r²SCAN gives Y₂ZrN₃ [I4/mmm, tetragonal] a lattice constant a of 3.384 Å, a c-axis lattice parameter of 14.30 Å, a density ρ of 6.306 g/cc and an average nearest-neighbor distance of 2.317 Å.
r²SCAN gives Sc2ZnO4 [R3m] a lattice constant a of 3.371 Å, a c-axis lattice parameter of 26.07 Å, a density ρ of 4.257 g/cc, an average nearest-neighbor distance of 2.013 Å, a shortest O nearest-neighbour distance of 1.946 Å and a largest O–ligand distance in the first coordination shell of 2.181 Å.
r²SCAN+rVV10 predicts that Sn₂STe [R-3m, rhombohedral] (at 2 GPa) has a lattice constant a of 4.246 Å, a c-axis lattice parameter of 20.54 Å, a density ρ of 6.169 g/cc, an average nearest-neighbor distance of 2.940 Å and a mean Sn-site bond distance (CN = 6) of 2.994 Å.
In the lab, La2CuO4 (I4/mmm) shows a = 3.778, c = 13.093 Å (tetragonal K2NiF4 type). In the lab, La2CuO4 (Cmce) shows a density of 7.03 g/cm³ (single crystal, annealed in N2). r²SCAN gives T′-phase lanthanum copper oxide a lattice constant a of 3.991 Å, a c-axis lattice parameter of 12.62 Å, a density ρ of 6.694 g/cc, an average nearest-neighbor distance of 2.211 Å, a shortest Cu nearest-neighbour distance of 1.996 Å and a largest Cu–ligand distance in the first coordination shell of 1.996 Å.
r²SCAN predicts that InAl₃N₄ [P3m1, trigonal] has a lattice constant a of 3.203 Å, a c-axis lattice parameter of 10.46 Å, a density ρ of 4.497 g/cc, an average nearest-neighbor distance of 1.909 Å, a shortest In nearest-neighbour distance of 2.068 Å and a largest In–ligand distance in the first coordination shell of 2.194 Å.
r²SCAN predicts that Zr₂V₃Mn [R-3m, rhombohedral] has a lattice constant a of 5.302 Å, a c-axis lattice parameter of 11.72 Å, a density ρ of 6.814 g/cc and an average nearest-neighbor distance of 2.610 Å.
r²SCAN gives SrCaNi₂Si₂ [P4mm, tetragonal] a lattice constant a of 4.093 Å, a c-axis lattice parameter of 7.117 Å, a density ρ of 4.197 g/cc, an average nearest-neighbor distance of 2.570 Å and a mean bond length at the Sr site for 8-fold coordination of 3.162 Å.
r²SCAN predicts that Cd₃ZnS₄ [P3m1, trigonal] has a lattice constant a of 4.061 Å, a c-axis lattice parameter of 13.39 Å, a density ρ of 4.611 g/cc and an average nearest-neighbor distance of 2.463 Å.